Computed values

When Fe<sub>4</sub>GaY<sub>4</sub> (C2/m) is calculated with DFT-r2SCAN, the Ga 4p electron count per atom (filled states) is 2.7 and the Ga 4p-band center vs. E<sub>F</sub> (occupied states) is -2.35 eV.